DFT results

ωB97M-V/C-PCM//B3LYP-D4 run on Ga-P bond-breaking step in wet etching of GaP (modeled by the Ga(OH)2(H2O)-PH2 cluster) by liquid water, neat H₂O, hydrolytic route, 2 added explicit H₂O (remark: this method missed its lab check; includes the metal's uptake of water; the metal may hold too few waters) finished: relative Gibbs free energy of the intermediate at 25 °C (bond not yet cleaved, nothing new on the metal centre apart from water, separated reactants = 0) = -2.9 kJ mol⁻¹
r2SCAN meta-GGA run on amorphous phase of In-Ga-Zn-O with 2:1:3 cation stoichiometry, O atom (bonded to 2 In and 1 Zn; 3.58 Å from the defect) at an O vacancy (charge 0; the missing O was bonded to 2 In and 1 Zn; nearest metals In at 1.7 Å, In at 2.2 Å, Zn at 2.4 Å, In at 3.0 Å and In at 3.1 Å) (remark: such values missed their lab check; a learned potential made the glass) finished: C_Q (e²qQ/h) of ¹⁷O = 4.42 MHz, η (EFG) = 0.63
HSE06 hybrid DFT run on quartz (SiO2) [P3221, No. 154], complex formed by Zr incorporated on the Si sublattice and H in an interstitial position (Zr_Si–H_i), lowest-energy configuration for each charge state (remark: not checked against measurements) finished: formation energy change ΔE_form at the VBM for defect charge +1 and a -1.5% hydrostatic change in cell volume = 60 meV, formation energy change ΔE_form at the VBM for defect charge +1 and a +1.5% hydrostatic change in cell volume = -55 meV, formation energy at -2% (001) biaxial strain relative to the unstrained crystal, charge state +1, Fermi level at the valence band maximum = 137 meV, formation energy at +2% (001) biaxial strain relative to the unstrained crystal, charge state +1, Fermi level at the valence band maximum = -128 meV, ΔE_form (-1% strain, uniaxial stress ∥ [100], q = +1, E_F at VBM, most stable orientation) = -18 meV, ΔE_form (+1% strain, uniaxial stress ∥ [100], q = +1, E_F at VBM, most stable orientation) = -61 meV
RPBE run on P diffusion along the coincidence interface of Rh(111) with O-terminated α-quartz SiO2(0001), 13:4 coincidence cell, rotation angle 13.9°, SiO2 strained by -1.5% and -1.5% (remark: the same calculation in r2SCAN missed its lab check; an idealized interface) finished: relative energy of substitutional P, referenced to the most stable P state there = 0.19 eV, relative energy of the substitutional P–vacancy pair on Rh sites, referenced to the most stable P state there = 0.16 eV
r²SCAN+rVV10 run on Pca2₁ HfO2 with Sc on 6.25% and W on 3.12% of the cation sites, zero stress, single Hf29Sc2WO64 SQS cell, homogeneous polarization switching with polar and spacer layers interchanged (remark: not checked against measurements; another path to the same state is lower) finished: barrier height for polarization switching = 81.4 meV per formula unit
HSE06 ΔSCF on r²SCAN+rVV10 geometries run on bare GaN(10-10), C atom (bonded to H and 2 C; one of 5 alike) of intact adsorbed aniline, coverage 1.01 per nm² (remark: not checked against measurements) finished: core-level C 1s binding-energy shift relative to C bonded to H and 2 C in gaseous aniline, a mean over 5 such atoms = 0.32 eV
DD-PBE0 on HSE06 geometries run on zinc-blende InP [F-43m, No. 216], In-on-P antisite defect (In_P), charge -1, spin 1/2, about Cs symmetry, nucleus: In with 4 In at 2.63 to 2.79 Å, part of the defect and with the most spin finished: net unpaired spin inside the atomic Voronoi polyhedron = 0.262 electrons
r²SCAN+rVV10 run on dimerized Si0.5Ge0.5(100)-(2×1) with all dimer atoms singly capped by chlorine, etch step (*Ge)GeCl3 + Cl2(g) → *GeCl + GeCl4(g) (Cl2 breaking the last Ge-Ge back bond; once the site has reacted with 2 Cl2), cleaving the 2.57 Å bond of the Ge initially bound to Cl (2.17, 2.17, 2.19 Å) and a second Ge (2.57 Å), 1.22 nm² slab cell (remark: includes the strain of a crowded layer; may include the relief of strain in an etched pit; one random arrangement of the alloy) finished: equilibrium length of the product's new Ge-Cl bond = 2.28 Å
PBE0-D3(BJ)/SMD//B3LYP-D4 run on aqueous Si-O scission with F⁻ as the etching species (Si(OSiH3)2F-OSiH3 cluster for SiO2), microsolvated by 3 extra waters, 1 mol/L etchant, associative route (remark: this method missed its lab check; no saddle was found, so a constrained structure stands in for it) finished: ΔG(isolated reactants → transition state 2) for cleavage of the Si–O bond at 25 °C = 75.7 kJ mol⁻¹
rev-vdW-DF2 run on CoCl on Co/Si-terminated CoSi(100) with 13.7 preadsorbed Si atoms per nm², slab area 1.17 × 10⁻¹⁴ cm² per cell (remark: the surface itself rearranges; the layer rearranges into a higher form than its reference, and a lower one may exist) finished: d_min(Co–Si), adsorbate Co to surface Si = 2.21 Å, shortest Co-Co bond length at the adsorbate/surface interface = 2.75 Å, d_min(Cl–Si), adsorbate Cl to surface Si = 2.22 Å, d_Co–Cl of the adsorbed species = 2.49 Å
rev-vdW-DF2 run on β-Si3N4(0001) with 6.0 NH2 and 6.0 NH per nm², band of the N-H stretch of NH bonded to two Si (one mode per cell) at the reacting site after the step N-H* + Hf(OMe)4 → N-Hf(OMe)3* + MeOH, 1.5 nm² cell (remark: not checked against measurements; the product may have lower forms) finished: per-cell infrared absorption intensity for light polarized normal to the surface = 2.4 km/mol
DD-r²SCAN run on rhombohedral LaAlO3 [R-3c], vacancy of Al, net spin 2 μB at charge +1 and 1 μB at charge 0, in a metastable form at charge 0 (remark: the same atoms are lower as another defect; such values missed their lab check) finished: 0 K emission peak width (FWHM) for capture of a CBM electron by the +1 charge state = 0.58 eV
RPBE//rev-vdW-DF2 run on Br transfer to the surface (NbBr5* → NbBr4* + Br*) on the Si-terminated NbSi2(10-12) slab with a preadsorbed I layer of 5.2 atoms nm⁻², slab area 1.53 × 10⁻¹⁴ cm² per cell (remark: an adsorbed state may be short-lived; the saddle has no imaginary mode on a rigid slab; the surface itself rearranges; the layer rearranges into a higher form than its reference, and a lower one may exist; the reactant is unbound in this method, so this means little) finished: transition-state energy relative to the adsorbed reactant = 2.93 eV
r²SCAN+rVV10 run on bromine-modified α-Al2O3(0001) (5.1 O/nm² of the bare surface replaced, each by 2 Br), periodic surface cell, 1.37 nm² in area (remark: a rebuilt layer, which a real surface needn't reach) finished: average Bader charge on added Br atoms coordinated to 1 Al = -0.79 e, r(Br-Al), average bond length for added Br atoms bonded to 1 Al = 2.270 Å
harmonic transition-state theory on RPBE//rev-vdW-DF2 run on reaction Al(CH3)3* → Al(CH3)2* + CH3* on Rh(111) precovered with 1.3 acac per nm², 1.57 nm² cell, acac: acetylacetonate (remark: may be too fast, as any rise to the separated fragments isn't counted) finished: log10 of the forward rate coefficient in s⁻¹ at 200 °C = 13.0, log10 of the forward rate coefficient in s⁻¹ at 300 °C = 13.1, log10 of the forward rate coefficient in s⁻¹ at 400 °C = 13.1, common logarithm of the reaction probability per surface collision from the gas phase at 300 °C, layer blocking not included = -0.6
optB88-vdW//rev-vdW-DF2 run on SiBr3N(CH3)2(ads) → N(CH3)2(ads) + SiBr3(ads) on HfSi(210) (Si termination, cell axes b < c < a) (remark: not checked against measurements) finished: Δ_rE for separately adsorbed species = -1.46 eV